Relaxed structures from a DFT study of a neutral N atom on Si's site in clean Si(001)-2×1, strained by +3.0% in its plane

They can include metastable forms and reference structures, such as a clean host or a free molecule. Learned potentials proposed many of the starting structures, and made any amorphous part.

A slab (H32NSi223, net moment 3 μB), relaxed in r2SCAN+rVV10 with the first 64 atoms held:
256
Lattice="15.836 0 0 0 15.836 0 0 0 30" pbc="T T F"
H 1.154 1.98 6
H 2.805 1.98 6
H 5.113 1.98 6
H 6.764 1.98 6
H 9.072 1.98 6
H 10.723 1.98 6
H 13.031 1.98 6
H 14.682 1.98 6
H 1.154 5.939 6
H 2.805 5.939 6
H 5.113 5.939 6
H 6.764 5.939 6
H 9.072 5.939 6
H 10.723 5.939 6
H 13.031 5.939 6
H 14.682 5.939 6
H 1.154 9.898 6
H 2.805 9.898 6
H 5.113 9.898 6
H 6.764 9.898 6
H 9.072 9.898 6
H 10.723 9.898 6
H 13.031 9.898 6
H 14.682 9.898 6
H 1.154 13.857 6
H 2.805 13.857 6
H 5.113 13.857 6
H 6.764 13.857 6
H 9.072 13.857 6
H 10.723 13.857 6
H 13.031 13.857 6
H 14.682 13.857 6
Si 0 1.98 6.942
Si 3.959 1.98 6.942
Si 7.918 1.98 6.942
Si 11.877 1.98 6.942
Si 0 5.939 6.942
Si 3.959 5.939 6.942
Si 7.918 5.939 6.942
Si 11.877 5.939 6.942
Si 0 9.898 6.942
Si 3.959 9.898 6.942
Si 7.918 9.898 6.942
Si 11.877 9.898 6.942
Si 0 13.857 6.942
Si 3.959 13.857 6.942
Si 7.918 13.857 6.942
Si 11.877 13.857 6.942
Si 0 0 8.273
Si 3.959 0 8.273
Si 7.918 0 8.273
Si 11.877 0 8.273
Si 0 3.959 8.273
Si 3.959 3.959 8.273
Si 7.918 3.959 8.273
Si 11.877 3.959 8.273
Si 0 7.918 8.273
Si 3.959 7.918 8.273
Si 7.918 7.918 8.273
Si 11.877 7.918 8.273
Si 0 11.877 8.273
Si 3.959 11.877 8.273
Si 7.918 11.877 8.273
Si 11.877 11.877 8.273
Si 1.977 -0.001 9.601
Si 5.939 0 9.605
Si 9.899 -0.001 9.598
Si 13.858 0 9.605
Si 1.978 3.96 9.597
Si 5.939 3.96 9.604
Si 9.898 3.96 9.596
Si 13.857 3.96 9.603
Si 1.978 7.918 9.597
Si 5.939 7.918 9.604
Si 9.898 7.919 9.597
Si 13.857 7.918 9.603
Si 1.977 11.876 9.597
Si 5.939 11.877 9.604
Si 9.898 11.877 9.597
Si 13.858 11.877 9.604
Si 1.975 1.983 10.923
Si 5.939 1.98 10.934
Si 9.9 1.98 10.921
Si 13.857 1.981 10.933
Si 1.976 5.939 10.924
Si 5.939 5.939 10.934
Si 9.9 5.939 10.921
Si 13.857 5.94 10.935
Si 1.975 9.896 10.922
Si 5.938 9.897 10.934
Si 9.9 9.898 10.922
Si 13.858 9.897 10.934
Si 1.974 13.852 10.926
Si 5.938 13.855 10.935
Si 9.901 13.854 10.924
Si 13.861 13.855 10.936
Si 0.003 1.985 12.26
Si 3.949 1.982 12.252
Si 7.928 1.98 12.253
Si 11.873 1.982 12.255
Si 0.004 5.941 12.262
Si 3.95 5.94 12.253
Si 7.928 5.94 12.254
Si 11.872 5.94 12.256
Si 0.004 9.894 12.261
Si 3.948 9.897 12.252
Si 7.928 9.897 12.254
Si 11.873 9.897 12.256
Si 0.005 13.853 12.271
Si 3.947 13.852 12.253
Si 7.928 13.853 12.256
Si 11.877 13.854 12.257
Si 0.007 0.008 13.59
Si 7.93 0 13.578
Si 11.873 0.001 13.578
Si 0.005 3.964 13.594
Si 3.95 3.962 13.581
Si 7.936 3.96 13.58
Si 11.873 3.962 13.585
Si 0.003 7.918 13.595
Si 3.943 7.92 13.58
Si 7.93 7.92 13.583
Si 11.867 7.919 13.585
Si 0.006 11.865 13.6
Si 3.947 11.873 13.584
Si 7.933 11.873 13.586
Si 11.877 11.873 13.587
Si 3.937 15.834 13.572
Si 1.977 0.009 14.939
Si 13.853 0.006 14.895
Si 1.982 3.962 14.935
Si 5.945 3.963 14.878
Si 9.906 3.961 14.934
Si 13.852 3.969 14.907
Si 1.977 7.92 14.938
Si 5.935 7.921 14.878
Si 9.9 7.921 14.936
Si 13.846 7.917 14.904
Si 1.982 11.872 14.943
Si 5.939 11.869 14.884
Si 9.91 11.874 14.932
Si 13.854 11.86 14.916
Si 5.927 15.832 14.863
Si 9.905 15.832 14.924
Si 5.93 1.972 16.175
Si 13.857 1.986 16.221
Si 5.945 5.946 16.193
Si 13.842 5.949 16.236
Si 5.944 9.89 16.208
Si 5.926 13.858 16.182
Si 13.857 13.858 16.206
Si 1.99 1.991 16.283
Si 9.91 1.974 16.259
Si 1.981 5.94 16.272
Si 9.905 5.942 16.274
Si 1.985 9.891 16.287
Si 9.911 9.899 16.277
Si 13.841 9.875 16.252
Si 1.966 13.861 16.268
Si 9.905 13.855 16.264
Si 7.878 1.947 17.511
Si 3.982 13.869 17.543
Si 7.874 13.854 17.527
Si 4.016 1.999 17.574
Si 11.911 1.978 17.583
Si 15.809 1.986 17.575
Si 4.006 5.94 17.554
Si 15.804 5.943 17.572
Si 7.889 5.953 17.552
Si 11.893 5.953 17.612
Si 4.008 9.89 17.581
Si 7.899 9.899 17.556
Si 11.888 9.874 17.63
Si 15.807 9.891 17.587
Si 11.919 13.853 17.565
Si 15.792 13.861 17.576
Si 7.841 3.929 18.802
Si 4.014 0.009 18.877
Si 15.797 0.01 18.906
Si 4.032 3.991 18.91
Si 11.91 3.965 18.917
Si 15.797 3.969 18.899
Si 4.042 7.89 18.903
Si 7.922 7.931 18.895
Si 15.827 7.907 18.915
Si 3.973 11.896 18.869
Si 7.84 11.889 18.86
Si 11.911 11.884 18.909
Si 15.755 11.878 18.903
Si 7.873 15.819 18.857
Si 11.936 15.826 18.899
Si 11.89 7.899 19.01
Si 9.817 3.835 20.04
Si 2.001 0.009 20.116
Si 1.996 3.975 20.115
Si 2.034 7.908 20.141
Si 1.948 11.89 20.098
Si 9.857 11.942 20.076
Si 9.893 15.797 20.084
Si 5.954 -0.001 20.289
Si 13.868 0.002 20.344
Si 6.004 3.964 20.325
Si 13.859 3.96 20.329
Si 6.016 7.924 20.308
Si 9.84 7.869 20.304
Si 13.896 7.923 20.338
Si 5.898 11.916 20.283
Si 13.829 11.874 20.364
Si 9.847 1.9 21.356
Si 2.01 2.002 21.398
Si 9.777 5.686 21.429
Si 2.132 5.921 21.443
Si 1.981 9.913 21.385
Si 9.874 10.038 21.411
Si 1.972 13.862 21.396
Si 9.875 13.862 21.4
Si 5.885 9.936 21.611
Si 5.964 1.963 21.655
Si 13.825 1.996 21.707
Si 13.891 5.942 21.676
Si 6.349 5.957 21.673
Si 13.861 9.878 21.737
Si 5.913 13.877 21.677
Si 13.851 13.864 21.727
N 8.16 5.98 22.438
Si 8.904 7.721 22.796
Si 7.925 9.888 22.807
Si 3.888 1.887 22.869
Si 11.683 1.946 22.852
Si 0.111 2.007 22.884
Si 8.011 2.202 22.862
Si 0.166 5.933 22.884
Si 4.115 6.037 22.919
Si 11.78 6.027 22.867
Si 11.728 9.737 22.916
Si 3.843 9.83 22.873
Si 0.148 9.991 22.919
Si 0.125 13.763 22.918
Si 7.993 13.875 22.886
Si 3.832 13.964 22.893
Si 11.734 13.955 22.901
Si 8.913 0.139 23.524
Si 10.783 4.06 23.458
Si 1.102 7.946 23.594
Si 10.958 11.833 23.571
Si 2.968 11.893 23.582
Si 1.043 15.815 23.595
Si 3.264 3.987 23.663
Si 0.92 3.973 23.946
Si 8.435 4.469 23.868
Si 8.672 11.839 23.96
Si 10.881 7.818 24.136
Si 11.126 0.05 24.241
Si 3.345 7.923 24.224
Si 3.272 0.017 24.253
Si 0.748 11.88 24.262

A slab (H32NSi223, net moment 1 μB), relaxed in r2SCAN+rVV10 with the first 64 atoms held:
256
Lattice="15.836 0 0 0 15.836 0 0 0 30" pbc="T T F"
H 1.154 1.98 6
H 2.805 1.98 6
H 5.113 1.98 6
H 6.764 1.98 6
H 9.072 1.98 6
H 10.723 1.98 6
H 13.031 1.98 6
H 14.682 1.98 6
H 1.154 5.939 6
H 2.805 5.939 6
H 5.113 5.939 6
H 6.764 5.939 6
H 9.072 5.939 6
H 10.723 5.939 6
H 13.031 5.939 6
H 14.682 5.939 6
H 1.154 9.898 6
H 2.805 9.898 6
H 5.113 9.898 6
H 6.764 9.898 6
H 9.072 9.898 6
H 10.723 9.898 6
H 13.031 9.898 6
H 14.682 9.898 6
H 1.154 13.857 6
H 2.805 13.857 6
H 5.113 13.857 6
H 6.764 13.857 6
H 9.072 13.857 6
H 10.723 13.857 6
H 13.031 13.857 6
H 14.682 13.857 6
Si 0 1.98 6.942
Si 3.959 1.98 6.942
Si 7.918 1.98 6.942
Si 11.877 1.98 6.942
Si 0 5.939 6.942
Si 3.959 5.939 6.942
Si 7.918 5.939 6.942
Si 11.877 5.939 6.942
Si 0 9.898 6.942
Si 3.959 9.898 6.942
Si 7.918 9.898 6.942
Si 11.877 9.898 6.942
Si 0 13.857 6.942
Si 3.959 13.857 6.942
Si 7.918 13.857 6.942
Si 11.877 13.857 6.942
Si 0 0 8.273
Si 3.959 0 8.273
Si 7.918 0 8.273
Si 11.877 0 8.273
Si 0 3.959 8.273
Si 3.959 3.959 8.273
Si 7.918 3.959 8.273
Si 11.877 3.959 8.273
Si 0 7.918 8.273
Si 3.959 7.918 8.273
Si 7.918 7.918 8.273
Si 11.877 7.918 8.273
Si 0 11.877 8.273
Si 3.959 11.877 8.273
Si 7.918 11.877 8.273
Si 11.877 11.877 8.273
Si 1.977 -0.001 9.6
Si 5.939 -0.001 9.605
Si 9.899 -0.001 9.598
Si 13.858 0 9.605
Si 1.978 3.96 9.597
Si 5.939 3.96 9.604
Si 9.898 3.96 9.596
Si 13.857 3.96 9.603
Si 1.978 7.918 9.597
Si 5.939 7.918 9.604
Si 9.898 7.919 9.597
Si 13.857 7.918 9.603
Si 1.977 11.876 9.597
Si 5.939 11.877 9.604
Si 9.898 11.877 9.597
Si 13.858 11.877 9.604
Si 1.975 1.983 10.923
Si 5.939 1.98 10.934
Si 9.9 1.98 10.921
Si 13.857 1.981 10.933
Si 1.976 5.939 10.923
Si 5.939 5.939 10.934
Si 9.9 5.939 10.921
Si 13.857 5.94 10.935
Si 1.975 9.896 10.922
Si 5.938 9.897 10.934
Si 9.9 9.898 10.922
Si 13.858 9.897 10.934
Si 1.974 13.852 10.926
Si 5.938 13.855 10.935
Si 9.901 13.855 10.924
Si 13.861 13.855 10.936
Si 0.003 1.985 12.26
Si 3.949 1.982 12.252
Si 7.928 1.98 12.253
Si 11.873 1.982 12.255
Si 0.004 5.941 12.262
Si 3.949 5.94 12.253
Si 7.928 5.94 12.254
Si 11.872 5.94 12.256
Si 0.004 9.894 12.261
Si 3.948 9.897 12.252
Si 7.928 9.897 12.254
Si 11.873 9.897 12.256
Si 0.005 13.853 12.271
Si 3.947 13.852 12.253
Si 7.928 13.853 12.256
Si 11.877 13.854 12.257
Si 0.007 0.008 13.59
Si 3.937 -0.002 13.572
Si 7.929 0 13.578
Si 11.872 0.001 13.578
Si 0.005 3.964 13.594
Si 3.95 3.962 13.581
Si 7.936 3.96 13.58
Si 11.872 3.962 13.585
Si 0.003 7.918 13.595
Si 3.943 7.92 13.58
Si 7.93 7.92 13.583
Si 11.867 7.919 13.585
Si 0.006 11.865 13.6
Si 3.947 11.873 13.584
Si 7.934 11.873 13.585
Si 11.877 11.873 13.587
Si 1.977 0.009 14.939
Si 13.853 0.006 14.895
Si 1.981 3.962 14.935
Si 5.945 3.962 14.878
Si 9.906 3.961 14.934
Si 13.852 3.969 14.907
Si 1.977 7.92 14.938
Si 5.935 7.921 14.878
Si 9.9 7.921 14.936
Si 13.847 7.917 14.904
Si 1.982 11.872 14.943
Si 5.939 11.869 14.884
Si 9.91 11.874 14.932
Si 13.854 11.86 14.916
Si 5.926 15.832 14.863
Si 9.905 15.832 14.924
Si 5.93 1.972 16.176
Si 13.857 1.987 16.221
Si 5.945 5.946 16.192
Si 13.842 5.949 16.236
Si 5.944 9.89 16.208
Si 5.926 13.858 16.182
Si 13.857 13.858 16.207
Si 1.99 1.992 16.284
Si 9.91 1.973 16.26
Si 1.981 5.94 16.272
Si 9.904 5.942 16.274
Si 1.985 9.891 16.287
Si 9.911 9.899 16.277
Si 13.841 9.875 16.252
Si 1.966 13.861 16.268
Si 9.905 13.855 16.264
Si 7.877 1.947 17.511
Si 3.982 13.869 17.543
Si 7.874 13.854 17.528
Si 4.016 1.999 17.574
Si 11.91 1.979 17.583
Si 15.809 1.987 17.576
Si 4.005 5.939 17.554
Si 15.804 5.943 17.573
Si 7.888 5.953 17.552
Si 11.892 5.952 17.612
Si 4.008 9.89 17.58
Si 7.899 9.899 17.556
Si 11.888 9.874 17.63
Si 15.807 9.891 17.587
Si 11.919 13.853 17.566
Si 15.792 13.861 17.577
Si 7.841 3.929 18.801
Si 4.014 0.009 18.877
Si 15.798 0.01 18.907
Si 4.032 3.991 18.911
Si 11.909 3.965 18.918
Si 15.797 3.969 18.9
Si 4.043 7.891 18.902
Si 7.922 7.931 18.894
Si 15.827 7.907 18.915
Si 3.973 11.896 18.869
Si 7.84 11.889 18.86
Si 11.911 11.884 18.909
Si 15.755 11.878 18.903
Si 7.873 15.819 18.857
Si 11.937 15.826 18.899
Si 11.891 7.898 19.009
Si 9.816 3.836 20.04
Si 2.001 0.01 20.116
Si 1.996 3.975 20.117
Si 2.035 7.908 20.14
Si 1.948 11.89 20.097
Si 9.857 11.941 20.077
Si 9.893 15.797 20.084
Si 13.868 0.002 20.344
Si 6.004 3.964 20.325
Si 13.859 3.959 20.329
Si 6.016 7.924 20.307
Si 9.841 7.869 20.303
Si 13.896 7.922 20.339
Si 5.898 11.916 20.283
Si 5.954 15.834 20.289
Si 13.829 11.873 20.364
Si 9.847 1.9 21.356
Si 2.008 2.002 21.4
Si 9.777 5.687 21.429
Si 2.131 5.922 21.443
Si 1.981 9.913 21.383
Si 9.874 10.036 21.41
Si 1.971 13.862 21.394
Si 9.875 13.862 21.401
Si 5.885 9.936 21.611
Si 5.963 1.964 21.655
Si 13.825 1.995 21.708
Si 13.891 5.942 21.677
Si 6.348 5.957 21.673
Si 13.861 9.877 21.737
Si 5.913 13.876 21.677
Si 13.851 13.864 21.727
N 8.159 5.981 22.437
Si 8.903 7.72 22.798
Si 7.925 9.888 22.806
Si 3.887 1.889 22.869
Si 11.683 1.945 22.852
Si 0.11 2.01 22.888
Si 8.01 2.201 22.862
Si 0.166 5.929 22.886
Si 4.114 6.034 22.917
Si 11.779 6.026 22.867
Si 11.727 9.737 22.915
Si 3.842 9.83 22.873
Si 0.149 9.99 22.918
Si 0.125 13.764 22.917
Si 7.993 13.875 22.887
Si 3.831 13.963 22.893
Si 11.734 13.956 22.901
Si 8.912 0.139 23.525
Si 10.782 4.059 23.459
Si 1.1 7.943 23.594
Si 10.958 11.834 23.572
Si 2.967 11.892 23.583
Si 1.04 15.817 23.597
Si 3.263 3.986 23.673
Si 8.434 4.466 23.87
Si 0.915 3.972 23.962
Si 8.673 11.839 23.959
Si 10.881 7.817 24.135
Si 3.27 0.017 24.249
Si 11.126 0.05 24.241
Si 3.344 7.921 24.218
Si 0.747 11.88 24.261

A slab (H32NSi223, net moment 1 μB), relaxed in r2SCAN+rVV10 with the first 64 atoms held:
256
Lattice="15.836 0 0 0 15.836 0 0 0 30" pbc="T T F"
H 1.154 1.98 6
H 2.805 1.98 6
H 5.113 1.98 6
H 6.764 1.98 6
H 9.072 1.98 6
H 10.723 1.98 6
H 13.031 1.98 6
H 14.682 1.98 6
H 1.154 5.939 6
H 2.805 5.939 6
H 5.113 5.939 6
H 6.764 5.939 6
H 9.072 5.939 6
H 10.723 5.939 6
H 13.031 5.939 6
H 14.682 5.939 6
H 1.154 9.898 6
H 2.805 9.898 6
H 5.113 9.898 6
H 6.764 9.898 6
H 9.072 9.898 6
H 10.723 9.898 6
H 13.031 9.898 6
H 14.682 9.898 6
H 1.154 13.857 6
H 2.805 13.857 6
H 5.113 13.857 6
H 6.764 13.857 6
H 9.072 13.857 6
H 10.723 13.857 6
H 13.031 13.857 6
H 14.682 13.857 6
Si 0 1.98 6.942
Si 3.959 1.98 6.942
Si 7.918 1.98 6.942
Si 11.877 1.98 6.942
Si 0 5.939 6.942
Si 3.959 5.939 6.942
Si 7.918 5.939 6.942
Si 11.877 5.939 6.942
Si 0 9.898 6.942
Si 3.959 9.898 6.942
Si 7.918 9.898 6.942
Si 11.877 9.898 6.942
Si 0 13.857 6.942
Si 3.959 13.857 6.942
Si 7.918 13.857 6.942
Si 11.877 13.857 6.942
Si 0 0 8.273
Si 3.959 0 8.273
Si 7.918 0 8.273
Si 11.877 0 8.273
Si 0 3.959 8.273
Si 3.959 3.959 8.273
Si 7.918 3.959 8.273
Si 11.877 3.959 8.273
Si 0 7.918 8.273
Si 3.959 7.918 8.273
Si 7.918 7.918 8.273
Si 11.877 7.918 8.273
Si 0 11.877 8.273
Si 3.959 11.877 8.273
Si 7.918 11.877 8.273
Si 11.877 11.877 8.273
Si 1.98 0 9.598
Si 5.94 0 9.604
Si 9.898 0 9.596
Si 13.856 0 9.604
Si 1.979 3.958 9.598
Si 5.939 3.959 9.604
Si 9.897 3.959 9.596
Si 13.856 3.958 9.604
Si 1.979 7.918 9.598
Si 5.939 7.918 9.604
Si 9.898 7.918 9.597
Si 13.856 7.918 9.604
Si 1.979 11.878 9.599
Si 5.94 11.877 9.604
Si 9.897 11.877 9.597
Si 13.855 11.877 9.604
Si 1.979 1.979 10.924
Si 5.941 1.979 10.935
Si 9.898 1.979 10.921
Si 13.855 1.979 10.935
Si 1.979 5.938 10.924
Si 5.941 5.938 10.935
Si 9.898 5.938 10.921
Si 13.855 5.938 10.935
Si 1.979 9.897 10.924
Si 5.941 9.897 10.934
Si 9.898 9.897 10.921
Si 13.854 9.898 10.934
Si 1.978 13.859 10.926
Si 5.942 13.857 10.934
Si 9.898 13.857 10.921
Si 13.852 13.858 10.934
Si 0.005 1.977 12.257
Si 3.954 1.98 12.255
Si 7.929 1.979 12.257
Si 11.867 1.98 12.258
Si 0.005 5.936 12.257
Si 3.953 5.937 12.255
Si 7.929 5.937 12.257
Si 11.867 5.937 12.257
Si 0.004 9.898 12.257
Si 3.954 9.898 12.254
Si 7.929 9.897 12.257
Si 11.867 9.898 12.257
Si 0.001 13.859 12.256
Si 3.956 13.859 12.254
Si 7.929 13.858 12.258
Si 11.866 13.858 12.258
Si 0 0 13.589
Si 3.953 0.002 13.584
Si 7.931 0.001 13.589
Si 11.858 0.002 13.589
Si 0.009 3.955 13.585
Si 3.955 3.958 13.584
Si 7.937 3.957 13.586
Si 11.867 3.958 13.587
Si 0.003 7.917 13.584
Si 3.951 7.917 13.581
Si 7.931 7.916 13.585
Si 11.86 7.918 13.584
Si 0.006 11.88 13.582
Si 3.955 11.879 13.579
Si 7.936 11.877 13.583
Si 11.865 11.878 13.585
Si 5.943 0.004 14.894
Si 13.841 0.005 14.897
Si 1.983 3.953 14.929
Si 5.949 3.958 14.887
Si 9.903 3.958 14.947
Si 13.856 3.956 14.892
Si 1.977 7.92 14.926
Si 5.941 7.915 14.887
Si 9.896 7.916 14.944
Si 13.846 7.915 14.889
Si 1.982 11.884 14.923
Si 5.947 11.878 14.883
Si 9.901 11.877 14.944
Si 13.853 11.879 14.89
Si 1.978 15.829 14.927
Si 9.894 0.005 14.951
Si 5.952 1.986 16.214
Si 13.839 1.984 16.223
Si 5.951 5.934 16.205
Si 13.851 5.935 16.208
Si 5.944 9.898 16.198
Si 13.849 9.896 16.204
Si 5.941 13.855 16.202
Si 13.847 13.859 16.21
Si 1.979 1.968 16.261
Si 9.898 1.985 16.297
Si 1.981 5.937 16.257
Si 9.904 5.937 16.287
Si 1.979 9.907 16.253
Si 9.898 9.895 16.284
Si 1.982 13.855 16.272
Si 9.896 13.857 16.285
Si 3.998 5.935 17.544
Si 3.994 9.908 17.542
Si 15.803 9.905 17.545
Si 3.996 1.965 17.551
Si 7.887 1.996 17.6
Si 11.902 1.993 17.613
Si 15.799 1.968 17.554
Si 7.891 5.935 17.582
Si 11.916 5.93 17.59
Si 15.803 5.94 17.551
Si 7.878 9.894 17.574
Si 11.914 9.894 17.581
Si 4.003 13.848 17.565
Si 7.875 13.857 17.572
Si 11.91 13.86 17.584
Si 15.797 13.859 17.56
Si 4.025 7.924 18.847
Si 7.88 0 18.902
Si 11.934 0 18.925
Si 3.979 3.95 18.859
Si 7.862 3.979 18.945
Si 15.772 3.951 18.86
Si 7.882 7.913 18.906
Si 11.964 7.91 18.909
Si 15.821 7.928 18.866
Si 3.997 11.868 18.896
Si 7.841 11.875 18.898
Si 11.905 11.876 18.909
Si 15.767 11.877 18.876
Si 4.036 15.827 18.887
Si 15.8 15.833 18.894
Si 11.9 3.976 18.961
Si 1.952 3.949 20.076
Si 2.02 7.916 20.075
Si 9.927 7.967 20.115
Si 1.951 11.867 20.09
Si 9.86 11.884 20.113
Si 2.01 15.827 20.091
Si 9.9 15.81 20.135
Si 9.864 3.988 20.232
Si 5.882 3.964 20.313
Si 13.877 3.957 20.327
Si 5.931 7.917 20.303
Si 13.924 7.928 20.323
Si 13.845 11.876 20.328
Si 5.962 15.824 20.343
Si 5.919 11.861 20.353
Si 13.883 15.834 20.353
Si 1.984 1.974 21.375
Si 1.971 5.93 21.354
Si 10.133 6.028 21.437
Si 1.992 9.888 21.379
Si 9.92 9.928 21.397
Si 1.981 13.847 21.381
Si 9.868 13.842 21.414
Si 9.914 1.928 21.45
Si 5.728 5.951 21.605
Si 5.92 1.994 21.681
Si 13.886 1.988 21.715
Si 13.995 5.942 21.668
Si 5.943 9.857 21.71
Si 13.886 9.904 21.701
Si 5.942 13.842 21.732
Si 13.87 13.843 21.716
N 8.831 6.025 22.745
Si 3.829 1.895 22.896
Si 11.8 2.045 22.933
Si 0.147 2.085 22.908
Si 8.01 2.157 22.879
Si 0.183 5.833 22.9
Si 11.999 5.971 22.878
Si 3.77 6.055 22.901
Si 3.837 9.783 22.912
Si 8.063 9.788 22.888
Si 11.795 9.791 22.896
Si 0.144 9.987 22.906
Si 0.14 13.748 22.912
Si 3.829 13.945 22.903
Si 11.752 13.893 22.887
Si 8.033 13.715 22.953
Si 9.193 4.323 23.142
Si 9.195 7.661 23.332
Si 1.008 0.001 23.612
Si 8.854 0.037 23.583
Si 2.934 3.969 23.611
Si 1.029 7.918 23.621
Si 10.86 11.821 23.604
Si 2.962 11.863 23.617
Si 11.088 0.042 23.99
Si 11.289 4.051 24.066
Si 3.229 0.003 24.23
Si 11.332 7.857 24.202
Si 8.643 11.741 24.222
Si 0.719 3.959 24.283
Si 3.245 7.921 24.294
Si 0.742 11.865 24.259
